DFT results

* Sr2CoCuP2 (P-6m2), (11-20) surface, 3.9 Å film: PBEsol work function 3.30 eV
* Ni2GaP, thin (010)-oriented layer, about 8 Å thick (on the ordered crystal's own axes), with Sb for the outermost P: HSE06 work function 4.75 eV
* hexagonal Sr2Zn6Ga3(10-10) slab (P-62m, #189), 13.3 Å film: r²SCAN+D3(BJ)-ATM work function 3.24 eV
* BaPt4Si4, thin (100)-oriented layer, about 13 Å thick (on the ordered crystal's own axes): HISS+SOC work function 4.24 eV
* monoclinic InGaS2(100) slab (C2/c, #15), 11.7 Å film: PBEsol work function 5.12 eV
* tetragonal VCo3Ni4(100) slab (I4/mmm, #139), 8.6 Å film: BEEF-vdW (remark: doubtful) work function 4.75 eV
* monoclinic Sc2Cr2CSi2(100) slab (C2/m, #12), 8.5 Å film: r²SCAN (remark: doubtful) work function 3.62 eV
* rhombohedral Ta5Mo2(0001) slab (R-3m, #166), 13.0 Å film: LDA work function 3.96 eV